DFT results

| Formula | Space group | System | Theory | Remark | Result |
|---|---|---|---|---|---|
| monazite-type thorium orthosilicate | - | Cu in an interstitial position (Cu_i) | r2SCAN, against HSE06's band edges | - | defect's donor level, below the conduction-band bottom 1.72 eV; defect's acceptor level, above the valence-band top 5.19 eV; defect's deepest level, from the nearer band edge 2.10 eV |
| Rb9Ca5GaBr10F10 | I4 | - | r2SCAN+rVV10 | - | hole self-trapping energy 1.31 eV; depth of the self-trapped hole's level 2.62 eV |
| PrIr4Hg2B2 | P-31m, trigonal | - | r²SCAN | 4f levels left out | theoretical band gap 0.00 eV |
| HgAl16Sn7O32 | Pm, monoclinic | - | r2SCANh | - | theoretical band gap with spin-orbit coupling 2.47 eV; density 4.21 g/cm³; energy above competing phases 145 meV/atom |